Simulation summary

According to rev-vdW-DF2, *IrHF5 → *IrF5 + *H over Ir(111) (remark: this method puts whole depositions too far uphill) has a reaction energy (each species adsorbed separately) of -0.61 eV. According to optB88-vdW//r2SCAN+rVV10, the reaction NH2* + BuSH → SBu* + NH3 (BuSH = butanethiol) on (NH2 + H)/Si(100)-(2×1) (1 NH2 and 1 H per dimer, all NH2 on the same side of the row) (1.18 nm² surface unit cell) (remark: not checked against measurements) has a reaction energy (from the separated reactants to the adsorbed products) of -0.88 eV, a reaction energy (from the separated reactants to the separated products) of -0.55 eV and a desorption energy of the gaseous product of 0.33 eV. According to RPBE//rev-vdW-DF2, the elementary reaction chain-C6* → CCCCC* + C* over Mo(110) (chain-C6: a chain of bare carbon atoms) (remark: not checked against measurements) has a reaction energy (each species adsorbed separately) of 0.03 eV. According to rev-vdW-DF2, the step with initial state cyclo[CCH(O)CHCHCH]* and final state CCHCHCHCHO* on Rh (211) (remark: not checked against measurements) has a reaction energy (each species adsorbed separately) of -0.95 eV. At the r2SCAN+rVV10//rev-vdW-DF2 level, *SiH2Cl → *SiHCl + *H over Cu(111) (remark: not checked against measurements) shows a reaction energy (each species adsorbed separately) of 0.06 eV. According to r2SCAN+rVV10, the reaction O-H* + Mo(MeCp)(CO)2(NO) → O-Mo(CO)2(NO)* + MeCpH (Mo(MeCp)(CO)2(NO) = dicarbonyl(methylcyclopentadienyl)(nitrosyl)molybdenum) on OH-covered Cu2O(100) (5.6 bridging OH per nm²), a model for native Cu oxide (1.43 nm² surface unit cell) (remark: not checked against measurements) has a reaction energy (from the separated reactants to the adsorbed products) of -0.15 eV, a reaction energy (from the separated reactants to the separated products) of 0.53 eV and a desorption energy of the gaseous product of 0.67 eV. According to PBE0-D3(BJ) on r2SCAN+rVV10 geometries, the reaction Si-N + H2O → Si-OH + H-N of one molecule with one Si-N bond in silicon-rich hydrogenated amorphous silicon nitride (SiN:H) with 13% H (modelled as Si52N56H16) (lowest found in a search over such bonds) (remark: the same calculation in r2SCAN+rVV10 missed its lab check on reaction energies; the glass is a bond-switching model; includes a lasting rearrangement of the glass) has a reaction energy (from the free gas and the empty glass, negative if favourable) of -1.26 eV. At the r2SCAN+rVV10 level, the reaction Ru(EtCp)2 → C14H17Ru* + H* (by C-H scission, on the surface's metal atoms; Ru(EtCp)2 = bis(ethylcyclopentadienyl)ruthenium) at a full inhibitor layer of dichlorodimethylsilane (bound by SiMe2Cl2 → SiC2H6Cl* + Cl*; 1.7 per nm²), less one molecule per cell, on bare (100) face of TiN (1.78 nm² surface unit cell) (remark: not checked against measurements; its electronic state is in doubt; other bonds change too) shows a reaction energy (from the separated reactants to the adsorbed products) of -0.32 eV. At the optB88-vdW//r2SCAN+rVV10 level, the reaction SiMe3(NMe2) → SiC5H15N(H)* (in which the surface's O-H bond parts, with what it took from the surface in brackets; SiMe3(NMe2) = (dimethylamino)trimethylsilane) on (3 OH + 1 H2O) per 4 top Ga atoms on GaN(0001) (1.05 nm² surface unit cell) (remark: not checked against measurements; the polar slab has an unscreened field; the slab has a lower form) shows a reaction energy (from the separated reactants to the adsorbed products) of -1.01 eV. According to r2SCAN+rVV10, the reaction [C2H3O2]* + Hf(MeCp)2Me(OMe) → Me* + [C2H3O2]Hf(MeCp)2(OMe) (Hf(MeCp)2Me(OMe) = methoxo(methyl)bis(methylcyclopentadienyl)hafnium) at a full inhibitor layer of acetic acid (bound by AcOH + NH2* → C2H3O2* + NH3; 4.3 per nm²) on NH2/NH-terminated amorphous Si3N4 (4.3 NH2/nm², 4.3 NH/nm²) (1.16 nm² surface unit cell) (remark: not checked against measurements; its edge-sharing tetrahedra may be unusually reactive; one patch of a glass that a learned potential made; the slab has a lower form) has a reaction energy (from the separated reactants to the adsorbed products) of -0.45 eV. According to RPBE//rev-vdW-DF2, SiIOC(CH3)(CHC(CH3)(O))(ads) → SiOC(CH3)(CHC(CH3)(O))(ads) + I(ads) on CoSi2(111) (Si-terminated) (remark: not checked against measurements) has a reaction energy (each species adsorbed separately) of -0.59 eV. At the RPBE//rev-vdW-DF2 level, the reaction chd* → cyclo[CH2CHCHCHCHCH]* + H* on Ru(0001) (chd: 1,3-cyclohexadiene) (remark: not checked against measurements) shows a reaction energy (each species adsorbed separately) of -0.64 eV. At the RPBE//r2SCAN+rVV10 level, the etch step (*Ge)2(*GeBr)GeBr → the surface without it + GeBr2(g) (GeBr2 leaving, with its neighbour's Br; once the site has reacted with 1 Br2) on p(2×2) asymmetric-dimer reconstruction of bare Ge(100) (surface unit cell of 1.28 nm²) (remark: r2SCAN+rVV10 missed its lab check on desorption; for the first to leave a perfect terrace) shows a reaction energy (to the separated products) of 2.42 eV. According to rev-vdW-DF2, scission of SiH2N(CH3)2* into SiHN(CH3)2* and H* on the (100) face of the δ phase of Ni2Si terminated by Ni (axes b < a < c) (remark: not checked against measurements) has a reaction energy (each species adsorbed separately) of 0.24 eV. At the rev-vdW-DF2//r2SCAN+rVV10 level, the etch step *OH + *OH → *O + H2O(g) (H2O forming from OH and a neighbouring OH; once the site has reacted with 2 HBr) on clean a-HfO2 (surface unit cell of 1.19 nm²) (remark: not checked against measurements; one patch of a glass that a learned potential made; the initial surface may have a lower form) shows a reaction energy (to the separated products) of 1.57 eV and a reaction energy (to the adsorbed products, before desorption) of 0.48 eV. According to optB88-vdW//rev-vdW-DF2, Br atom transfer from adsorbed AlH3Br to the Al-terminated Al3Ti(110) surface, leaving AlH3* (remark: this method puts whole depositions too far uphill) has a reaction energy (each species adsorbed separately) of 0.05 eV. According to RPBE//rev-vdW-DF2, the reaction CH3CH2CH3* → CH3CHCH3* + H* on Ni/Si-terminated NiSi(111) (remark: not checked against measurements) has a reaction energy (each species adsorbed separately) of -0.62 eV. At the ωB97M-V//r2SCAN+rVV10 level, the reaction In(CH3)3(g) + NH2* → NH(In(CH3)2)* + CH4(g) (exchange with a surface group; the two bonds swap partners) at a surface Al atom on otherwise clean AlN(10-10) (a neighbouring N bears H, 1.23 nm² cell) (remark: not checked against measurements; other bonds change too; the reference surface relaxed to a lower form; the surface rearranged as it relaxed) shows a reaction energy (from the separated reactants to the separated products) of -1.57 eV, a reaction energy (from the separated reactants to the adsorbed products, before desorption) of -1.89 eV and a desorption energy of the gaseous product of 0.31 eV. At the r2SCAN+rVV10 level, the etch step *PtF5 + *F → PtF6(g) (the Pt is an adatom, and takes F from the terrace) on Pt(111) with 0.9 F/nm² on the terrace (surface unit cell of 1.07 nm²) (remark: not checked against measurements; its electronic state is in doubt; other bonds change too; the open-shell product is less sure) shows a reaction energy (to the separated products) of 4.03 eV, a desorption energy of the gaseous product of 3.93 eV and a desorption energy of the gaseous product (from its lowest adsorbed form found) of 3.84 eV. At the RPBE//rev-vdW-DF2 level, H atom transfer from adsorbed CH2CC to the Si-terminated TaSi2(10-12) surface, leaving CHCC* (remark: not checked against measurements; the surface itself rearranges) shows a reaction energy (each species adsorbed separately) of -0.13 eV. According to r2SCAN+rVV10, the etch step *ReF3 + *F → ReF4(g) (the Re is an adatom, and takes F from the terrace) on Re(0001) with 3.8 F per nm² on its terrace (1.05 nm² cell) (remark: not checked against measurements; the open-shell product is less sure) has a reaction energy (to the separated products) of 4.33 eV and a desorption energy of the gaseous product (from its lowest adsorbed form found) of 4.13 eV. At the optB88-vdW//r2SCAN+rVV10 level, the reaction SnCl4 → SnCl3* + Cl* on dried a-SiO2 substrate with strained Si exposed at the surface and free OH at 1.4 groups/nm² (1.45 nm² surface unit cell) (remark: not checked against measurements; one patch of a glass that a learned potential made; the slab has a lower form) shows a reaction energy (from the separated reactants to the adsorbed products) of -1.26 eV. According to r2SCAN on r2SCAN+rVV10 geometries, the reaction Si-C + HF → Si-F + H-C of one molecule with one Si-C bond in hydrogenated amorphous silicon carbonitride (SiCN:H) with 39% H (modelled as Si36N22C28H54) (at one 1.89 Å bond picked as typical, with the attacked Si bonded to 3 N and 1 C, and the leaving C to 2 H and 2 Si at angles of 107°, 110° and 115° to the bond) (remark: the same calculation in r2SCAN+rVV10 missed its lab check on reaction energies; the glass is a bond-switching model) has a reaction energy (from the free gas and the empty glass, negative if favourable) of -0.41 eV. According to r2SCAN+rVV10, the reaction Si-O + HF → Si-F + H-O of one molecule with one Si-O bond in Si32P4O74 supercell representing PSG with Si/P = 8 (scission of a representative 1.61 Å bond, with 4 O around the attacked silicon and 2 Si subtending 162° at the leaving oxygen) (remark: this method missed its lab check on reaction energies; the glass is a bond-switching model) has a reaction energy (from the free gas and the empty glass, negative if favourable) of -0.29 eV. At the optB88-vdW//rev-vdW-DF2 level, the reaction CoCp(CO)2* → Co(cyclo[CCHCHCHCH])(CO)2* + H* on Co(0001) (remark: this method puts whole depositions too far uphill) shows a reaction energy (each species adsorbed separately) of 0.01 eV. According to rev-vdW-DF2//r2SCAN+rVV10, the reaction MoO2Cl2 → MoO2Cl2* (between the inhibitors) at a full inhibitor layer of pyridine (bound by pyridine → C5H4N* + ½ H2; 4.7 per nm²) on bare W(110) slab (1.48 nm² surface unit cell) (remark: not checked against measurements; the inhibitors move aside, over an unknown barrier) has a reaction energy (from the separated reactants to the adsorbed products) of -0.95 eV. According to rev-vdW-DF2, *CH3C(O)CHCCH → *CH2C(O)CHCCH + *H on the Al/Ir-terminated IrAl(110) facet (remark: not checked against measurements) has a reaction energy (each species adsorbed separately) of -0.10 eV. According to HSE06-D3(BJ)//r2SCAN+rVV10 with a ωB97M-V cluster correction, the reaction H* + H* → H2(g) (recombinative desorption) at the two atoms of one dimer (Si-H and Si-H) on Si(001)-2x1:H containing one C atom in the subsurface position right below the reaction site (surface cell area 2.36 nm²) (remark: not checked against measurements) has a reaction energy (to the separated products) of 2.36 eV, a reaction energy (to the adsorbed products, before desorption) of 2.26 eV and a desorption energy of the gaseous product of 0.10 eV. At the optB88-vdW//rev-vdW-DF2 level, the surface reaction SiH2CH3_ads → CH3_ads + SiH2_ads on NiSi2(111), Si termination (remark: not checked against measurements) shows a reaction energy (each species adsorbed separately) of 0.01 eV. At the RPBE//rev-vdW-DF2 level, the reaction SiHBr3* → SiHBr2* + Br* on Si-terminated Mo3Si(110) (remark: not checked against measurements) shows a reaction energy (each species adsorbed separately) of -1.06 eV. According to optB88-vdW//rev-vdW-DF2, CH3CHC* dissociation to CH2CHC* + H* over the hexagonal MoSi2(10-11) surface with Si termination (remark: not checked against measurements) has a reaction energy (each species adsorbed separately) of 0.14 eV. According to optB88-vdW//rev-vdW-DF2, the reaction Ni(CH2CHCH2)(Cp)* → Ni(cyclo[CCHCHCHCH])(CH2CHCH2)* + H* on Al/Ni-terminated NiAl(110) precovered with 3.2 I per nm² (0.94 nm² cell) (remark: this method puts whole depositions too far uphill; the layer rearranges into a higher form than its reference, and a lower one may exist) has a reaction energy (each species adsorbed separately) of -0.32 eV.